NbMo3 (space group #123)
functional: rSCAN
remark: doubtful: it includes the strain energy of another functional's geometry
formation energy: -0.09 eV atom⁻¹

HfMoNi6 (space group P-6m2)
functional: PBEsol
minimum optical phonon frequency ω_min at the Γ point (imaginary modes negative): 107.3 cm-1
phonon-limited basal-plane resistivity at 300 K: 24.62 μΩ-cm
c-axis ρ_e-ph at 300 K: 41.45 μΩ-cm
total EPC strength λ: 0.325
electron mean free path (EMFP) at 300 K: 6.453 nm

Mg4SnSiO8 (space group #216)
functional: r²SCAN
remark: without LO-TO splitting
ω_max(Γ): 805 cm-1

Al3P2As (space group I-4m2)
functional: PBEsol
volume per atom: 21.2 Å3/atom

TaTi2C3 (space group #187)
functional: AM05
remark: doubtful: it includes the strain energy of another functional's geometry
formation energy: -0.19 eV atom⁻¹

CaRhSi (space group P4/nmm)
functional: MACE-MPA-0 (machine-learned potential)
formation energy: -0.86 eV atom⁻¹

NiGa2S4 (space group #12)
functional: PBEsol+U+SOC
highest spin moment of any atom: 1.507 Bohr magnetons
maximum on-site orbital magnetic moment (absolute value): 0.151 Bohr magnetons

Ta3Nb2CN4 (space group #156)
functional: SevenNet-l3i5 (machine-learned potential)
stiffness matrix element C44: 152.1 GPa
ν_VRH: 0.278
v_L (polycrystal): 6.890 km/s
transverse sound velocity v_t of the polycrystalline aggregate: 3.823 km/s
Debye temperature Θ_D from the average sound velocity: 568.0 K